When the reaction Mo(N(CH3)2)4* + O* → Mo(CH3NCH2)(N(CH3)2)3* + OH* on Mo(111) is calculated with RPBE//rev-vdW-DF2, the activation barrier from reactants adsorbed at infinite separation is 0.73 eV.

We ran rev-vdW-DF2 on the reaction Co(iPr-amd)2* + H* → Co(iPr-amd)* + HiPr-amd* on Si-terminated CoSi2(111) (HiPr-amd: N,N'-diisopropylacetamidine, iPr-amd: N,N'-diisopropylacetamidinate) (remark: this method missed its lab check; the path may rise further; the barrier may be far too high, as the path may not begin at the reactant's lowest pose; only an estimate, as no saddle converged) and found that its activation barrier from reactants adsorbed at infinite separation is 1.34 eV.

When the reaction Hf(N(CH3)2)N* + H* → HfN* + HN(CH3)2* on Hf/N-terminated HfN(100) is calculated with optB88-vdW//rev-vdW-DF2 (remark: the same calculation in rev-vdW-DF2 missed its lab check; the program warned about an electronic state; the saddle is only one stage's, and another may be higher; DFT didn't follow the whole path), the activation barrier from reactants adsorbed at infinite separation is 1.88 eV.

When the reaction cyclo[C(CHC)CH(O)CHCHCHCH]* + O* → cyclo[C(CHC)CH(O)CCHCHCH]* + OH* on Ru(10-15) is calculated with RPBE//rev-vdW-DF2, the activation barrier from reactants adsorbed at infinite separation is 2.24 eV.

When the reaction of adsorbed ScCp2Cl with adsorbed AlH$_{2}$ to give adsorbed ScCp2 and adsorbed AlH$_{2}$Cl on the Al/Sc-terminated (111) surface of Al$_{3}$Sc is calculated with r²SCAN+rVV10//rev-vdW-DF2 (remark: the same calculation in rev-vdW-DF2 missed its lab check), the activation barrier from reactants adsorbed at infinite separation is 0.64 eV.

When CH$_{3}$CH$_{2}$OH* + F* → CH$_{3}$CH$_{2}$O* + HF* over Ir(111) at an F precoverage of 11.6 per nm² (supercell area of 1.03 nm²) is calculated with optB88-vdW//rev-vdW-DF2 (remark: the same calculation in rev-vdW-DF2 missed its lab check on clean surfaces' barriers; only an estimate, as no saddle converged), the activation barrier from reactants adsorbed at infinite separation is 0.39 eV and the ΔΔE_TS (covered − clean, each vs. gas phase) is -1.07 eV.

When the reaction SiH4* + Br* → SiH3* + HBr* on Si-terminated ZrSi2(021) (axes c < a < b) is calculated with rev-vdW-DF2 (remark: this method missed its lab check; a lower path, on which other bonds change too, may exist), the activation barrier from reactants adsorbed at infinite separation is 1.82 eV.

When the reaction iPr-amd* + H2O* → HiPr-amd* + OH* on Cu(111) (HiPr-amd: N,N'-diisopropylacetamidine, iPr-amd: N,N'-diisopropylacetamidinate) is calculated with RPBE//rev-vdW-DF2, the activation barrier from reactants adsorbed at infinite separation is 0.40 eV.

We ran rev-vdW-DF2 on the reaction TiI4* + Si* → TiI3* + SiI* on Si-terminated C54-TiSi2(111) precovered with 8.8 Si per nm² (1.36 nm² cell) (remark: this method missed its lab check on clean surfaces' barriers) and found that its activation barrier from reactants adsorbed at infinite separation is 0.34 eV and its ΔΔE_TS (covered − clean, each vs. gas phase) is 1.13 eV.

When the reaction of adsorbed PtCl2(CO)2 with adsorbed H to give adsorbed PtCl(CO)2 and HCl on silicon-terminated PtSi(011) (lattice constants b < a < c) is calculated with optB88-vdW//rev-vdW-DF2 (remark: the same calculation in rev-vdW-DF2 missed its lab check; a pose with a barely broken bond is lower; further bonds break past the saddle), the activation barrier from reactants adsorbed at infinite separation is 0.87 eV.

When the reaction CH3N(C)CH2* + O* → CH3N(C)CH* + OH* on W(110) is calculated with optB88-vdW//rev-vdW-DF2 (remark: the same calculation in rev-vdW-DF2 missed its lab check), the activation barrier from reactants adsorbed at infinite separation is 1.62 eV.

When the surface reaction WF$_{6}$(ads) + SiH$_{3}$(ads) → WF$_{5}$(ads) + SiH$_{3}$F(ads) on Si-terminated tetragonal WSi$_{2}$(112) is calculated with rev-vdW-DF2 (remark: this method missed its lab check; only an estimate, as no saddle converged), the activation barrier from reactants adsorbed at infinite separation is 0.51 eV.

We ran rev-vdW-DF2 on the reaction CH3CHC(O)CHCHCHC* + O* → CH2CHC(O)CHCHCHC* + OH* on Rh(111) (remark: this method missed its lab check; the barrier may be too low, as DFT didn't follow the whole path) and found that its activation barrier from reactants adsorbed at infinite separation is 1.21 eV.

When the surface reaction SiH$_{4}$(ads) + Cl(ads) → SiH$_{3}$(ads) + HCl(ads) on Co/Si-terminated CoSi(100) is calculated with rev-vdW-DF2 (remark: this method missed its lab check), the activation barrier from reactants adsorbed at infinite separation is 0.66 eV.

When the reaction Hf(N(CH3)2)* + H* → Hf* + HN(CH3)2* on Si-terminated HfSi(210) (axes b < c < a) is calculated with optB88-vdW//rev-vdW-DF2 (remark: the same calculation in rev-vdW-DF2 missed its lab check; a lower minimum lies just before the saddle; only an estimate, as no saddle converged), the activation barrier from reactants adsorbed at infinite separation is 1.30 eV.

We ran rev-vdW-DF2 on the reaction Ni(iPr-amd)* + H* → Ni* + HiPr-amd* on Ni-terminated δ-Ni2Si(100) (axes b < a < c) (HiPr-amd: N,N'-diisopropylacetamidine, iPr-amd: N,N'-diisopropylacetamidinate) (remark: this method missed its lab check; the saddle is only one stage's, and another may be higher; DFT didn't follow the whole path) and found that its activation barrier from reactants adsorbed at infinite separation is 1.07 eV.

We ran RPBE//rev-vdW-DF2 on the surface reaction Si$_{2}$H$_{6}$_ads + Cl_ads → SiH$_{3}$SiH$_{2}$_ads + HCl_ads on Ru/Si-terminated CsCl-structure RuSi(110) (remark: an adsorbate has partly split) and found that its activation barrier from reactants adsorbed at infinite separation is 0.73 eV.

When TaBr* + H* → Ta* + HBr* on an Al-terminated Al$_{3}$Ta(110) slab is calculated with RPBE//rev-vdW-DF2 (remark: a lower minimum lies just before the saddle; the top lies below the separated reactants or products), the activation barrier from reactants adsorbed at infinite separation is 2.02 eV.

We ran RPBE//rev-vdW-DF2 on the reaction TiNF* + H* → TiN* + HF* on N/Ti-terminated TiN(100) (remark: freeing the products takes more than this barrier; a reactant or product has no intact minimum) and found that its activation barrier from reactants adsorbed at infinite separation is 1.79 eV.

When the HCOOH* + Cl* → HCOO* + HCl* step on the (0001) surface of Co is calculated with optB88-vdW//rev-vdW-DF2 (remark: the same calculation in rev-vdW-DF2 missed its lab check; the top lies below the separated reactants or products), the activation barrier from reactants adsorbed at infinite separation is 0.87 eV.

We ran optB88-vdW//rev-vdW-DF2 on the reaction MoCp(NH)* + H* → Mo(NH)* + CpH* on Mo/N-terminated β-Mo2N(001) (remark: the same calculation in rev-vdW-DF2 missed its lab check; the saddle is only one stage's, and another may be higher; the barrier may be too low, as DFT didn't follow the whole path; DFT didn't follow the whole path; the saddle is mainly another motion than the bond's breaking) and found that its activation barrier from reactants adsorbed at infinite separation is 2.37 eV.

We ran RPBE//rev-vdW-DF2 on the reaction Co(iPr-amd)* + H* → Co* + HiPr-amd* on Al/Co-terminated CoAl(110) (HiPr-amd: N,N'-diisopropylacetamidine, iPr-amd: N,N'-diisopropylacetamidinate) (remark: the program warned about an electronic state; may include the slab's own magnetism; the saddle is only one stage's, and another may be higher; DFT didn't follow the whole path) and found that its activation barrier from reactants adsorbed at infinite separation is 1.22 eV.

We ran RPBE//rev-vdW-DF2 on the reaction Nb(N(CH3)2)2* + H* → Nb(N(CH3)2)* + HN(CH3)2* on Si-terminated NbSi2(10-12) and found that its activation barrier from reactants adsorbed at infinite separation is 1.05 eV.

When the reaction H2O* + O* → 2 OH* on Si-terminated Mo5Si3(110) is calculated with RPBE//rev-vdW-DF2, the activation barrier from reactants adsorbed at infinite separation is 0.49 eV.

When the surface reaction Al(CH3CH(CH2)CH3)2(ads) + RuCl4(ads) → Al(CH3CH(CH2)CH3)2Cl(ads) + RuCl3(ads) on Al-terminated RuAl(100) is calculated with r²SCAN+rVV10//rev-vdW-DF2 (remark: the same calculation in rev-vdW-DF2 missed its lab check; the barrier may be too low, as DFT didn't follow the whole path), the activation barrier from reactants adsorbed at infinite separation is 0.29 eV.

When the reaction SiH4* + Cl* → SiH3* + HCl* on Mo/Si-terminated tetragonal MoSi2(110) is calculated with RPBE//rev-vdW-DF2 (remark: the top lies below the separated reactants or products), the activation barrier from reactants adsorbed at infinite separation is 1.10 eV.

When the reaction of Al(CH$_{3}$CH(CH$_{2}$)CH$_{3}$)3Br* with TiBr$_{3}$* to form Al(CH$_{3}$CH(CH$_{2}$)CH$_{3}$)2Br* and Ti(CH$_{3}$CH(CH$_{2}$)CH$_{3}$)Br$_{3}$* on aluminum-terminated Al$_{3}$Ti(110) is calculated with RPBE//rev-vdW-DF2 (remark: the program warned about an electronic state), the activation barrier from reactants adsorbed at infinite separation is 0.91 eV.